rev-vdW-DF2 predicts that the reaction Ru(Me-amd)2(CO)2* → Ru(CH3NC(CH3)NCH2)(Me-amd)(CO)2* + H* on Ru(0001) precovered with 10.1 H per nm² (1.59 nm² cell, Me-amd: N,N'-dimethylacetamidinate) (remark: this method missed its lab check on clean surfaces' barriers; the search may have missed a lower arrangement of the layer; any barrier to entering the layer is left out) has a transition-state energy relative to the gas-phase reactant of -2.15 eV.